First-principles data

MS2 gives ScPdCu3Ni (R3m) an electronic density of states near the Fermi level (within about 0.4 eV) of 0.460 states/eV per atom.
HSE predicts that Rb$_3$ZnH$_5$ (I4/mcm, #140) has a calculated largest E$_g$ near the Fermi energy of 4.318 eV and a calculated gap between the highest occupied and lowest unoccupied levels of 4.318 eV.
SCAN gives Pd$_9$Sn$_2$Pb (P$\bar{3}$m1, #164) (remark: doubtful: it includes the strain energy of another functional's geometry) a mixing energy relative to Pd$_3$Sn and Pd$_3$Pb in the Pm$\bar{3}$m structure of 1.964 meV/atom.
r²SCAN gives the (001) Ba$_2$SnTe$_3$ surface (C2/c, #15) (film 9.0 angstroms in thickness) an E$_{vac}$ − E$_{VBM}$ of 4.04 eV.
r²SCAN gives the (010) PdNi$_2$B surface (Cmcm, #63) (film 8.3 angstroms in thickness) a surface energy of 1.92 J m⁻².
r²SCAN predicts that a substitutional nickel impurity at the cobalt site (NiCo) in orthorhombic cobalt diselenide (substituted fraction x = 1/8) has an energy of substitution of 0.04 eV.
HSEsol gives Ag$_2$TeI$_4$ (I4/m, #87) a calculated lowest direct band-gap energy E$_{dir}$ of 2.436 eV.
r²SCAN gives a substitutional copper impurity at the silicon site (CuSi) (site 1 of 3) in pentaniobium trisilicide (Fmmm, #69) (substituted fraction x = 1/12) a lattice constant a of 9.323 Å, a b-axis lattice constant of 9.325 Å, a c-axis lattice parameter of 11.86 Å, an average nearest-neighbor distance at the 10-coordinate dopant site of 2.787 Å and a volume change per atom of 0.048 %.
vdW-DF predicts that a neutral missing tellurium atom (VTe) (site 1 of 5) in Cd$_4$ZnTe$_5$ (Cm, #8) (vs. pure elements, 30 atoms/cell) (remark: doubtful: it includes the strain energy of another functional's geometry) has a defect formation enthalpy ΔH$_f$ of 1.82 eV.
r²SCAN predicts that Al substituting for Ga in Zn3GaO4 (I-42m) (1 in 4) has an electronic density of states near the Fermi level (within about 0.4 eV) of 0.100 states/eV per atom.
OFR2 gives ZrCoHg (P$\bar{6}$2m, #189) a calculated energy gap of 0.00 eV.
GGA-PBEsol predicts that a neutral nickel vacancy in Ca2PtNiN (P4/mmm) (vs. pure elements, 30 atoms/cell) has a defect formation enthalpy ΔH$_f$ of 2.16 eV.